First-principles data

[mBEEF] Y3Cu3AlIn2 (Amm2) (remark: doubtful: it includes the strain energy of another functional's geometry): formation energy per atom = -0.54 eV atom⁻¹
[DFT-PBEsol] Ba8GaFe3Se4 (Cm): formation energy per atom = -0.80 eV atom⁻¹
[DFT (LDA)] K2LiAgTiS4 (P1): formation energy per atom = -1.16 eV atom⁻¹
[PET-OMAD-S (machine-learned potential)] HfTiS2Se2 (C2/m), free-standing 2D crystal, 1 layer thick (remark: doubtful: it includes the strain energy of another functional's geometry): formation energy per atom = -1.33 eV atom⁻¹
[OFR2] Ti2V3Fe (R-3m) (remark: doubtful: it includes the strain energy of another functional's geometry): formation energy per atom = -0.15 eV atom⁻¹
[HSE06+D3(BJ)] Sb2S3 (P21/m) (remark: doubtful: it includes the strain energy of another functional's geometry): formation energy per atom = -0.33 eV atom⁻¹; vs measured: Sb2S3 (amorphous, orange): formation enthalpy = -36 kcal/mol, or -0.312 eV/atom (298 K)
[DFT-PBEsol] CeY3Ag8In4 (Pm-3m): formation energy per atom = -0.38 eV atom⁻¹
[DFT-PBEsol] Pt2AgSe3 (P-3m1): formation energy per atom = -0.29 eV atom⁻¹
[MACE-MPA-0 (machine-learned potential)] AcBr2I (Cmcm): formation energy per atom = -2.09 eV atom⁻¹
[DFT-HSE06] Ir3Rh2 (I4/mmm) (remark: doubtful: it includes the strain energy of another functional's geometry): formation energy per atom = -0.01 eV atom⁻¹
[DFT (LDA)] NaAlP2Se6 (C2) (remark: doubtful: it includes the strain energy of another functional's geometry): formation energy per atom = -0.48 eV atom⁻¹
[DFT-HSE06] Al3AsSb2 (I-4m2): formation energy per atom = -0.37 eV atom⁻¹
[DFT-r2SCAN] BaSr3O8 (Immm): formation energy per atom = -2.07 eV atom⁻¹
[DFT-PBEsol] Mn9Fe3Co2Ge2 (Pm) (remark: doubtful): formation energy per atom = 0.01 eV atom⁻¹
[DFT-r2SCAN] YSc3Al2N6 (Pm) (remark: doubtful: it includes the strain energy of another functional's geometry): formation energy per atom = -1.76 eV atom⁻¹
[DFT (LDA)] CaAuAs (P63mc) (remark: doubtful: it includes the strain energy of another functional's geometry): formation energy per atom = -0.92 eV atom⁻¹